Within PBE0-D3(BJ)/SMD//B3LYP-D4, the solution-phase reaction Si(NH2)3(OSiF3) + H2O → Si(OH)(NH2)3 + SiF3(OH) (solvent: water) (undissociated molecules at 1 mol/L in pure water, no explicit solvent) (remark: checked against only a few measurements) is found to have a reaction Gibbs energy ΔrG at 25 °C of 10.7 kJ mol⁻¹.

Within transition-state theory on r2SCAN+rVV10, the reaction PH3(g) → PH2* + H* (dissociative adsorption) at the two atoms of one dimer (bare Ge and bare Ge) on otherwise H-terminated Ge(001)-(2×1) (2.56 nm² cell) (remark: this method missed its lab check on barriers) is found to have a log rate (base 10, s⁻¹ per free site) with the gas at 1 Torr as the initial state, at 300 °C of 3.8, a log rate (base 10, s⁻¹ per free site) with the gas at 1 Torr as the initial state, at 400 °C of 3.6, a log rate (base 10, s⁻¹ per free site) with the gas at 1 Torr as the initial state, at 500 °C of 3.4, a log10 k_ads→TS (k in s⁻¹) at 300 °C of 6.2, a log10 k_ads→TS (k in s⁻¹) at 400 °C of 7.1 and a log10 k_ads→TS (k in s⁻¹) at 500 °C of 7.8.

A surface O atom (bonded to H and Ga, and to W of the adsorbate; donating an H bond to O; 1.4 Å below the adsorbate-free surface's top heavy atom) beside the adsorbed product of the step O-WF5* + H2O → O-WF4(OH)* + HF (earlier: WF6 binds at O-H and loses F as HF) on amorphous InGaZnO4 with 6.9 OH per nm² (coverage 0.86 per nm²) was studied in r2SCAN ΔSCF on r2SCAN+rVV10 geometries (remark: its lab check passed, but had no case like this; one small patch, and a learned potential made the glass; the surface is metastable, as it has a lower form; the product may have lower forms), where its O 1s binding energy (referenced to the vacuum level of the adsorbate-free surface, calibrated to one measured line) equals 537.01 eV, its EB(O 1s) − EB(substrate O 1s) equals 2.47 eV, its initial-state contribution to the O 1s core-level shift relative to the substrate peak equals 1.40 eV and its final-state contribution to the O 1s core-level shift relative to the substrate peak equals 1.07 eV.

Within scalar-relativistic r2SCAN, an isolated pair of neutral V and In atoms (lowest electronic state found, classical scattering by the repulsive part of the potential, In striking V at rest, by laboratory energy) (remark: not checked against measurements) is found to have a Sn(E = 325 eV) of 619 eV Å², a Sn(E = 976 eV) of 1110 eV Å², a Sn(E = 3254 eV) of 1960 eV Å² and a Sn(E = 9762 eV) of 3070 eV Å².